Calculated properties

the LiGaGeO4 (112) surface (P4122) was studied in r2SCAN, where its surface formation energy equals 1.22 J m⁻².

Within HSE06, Cs2PbGe (Ibca) is found to have a calculated band gap E_g of 1.05 eV.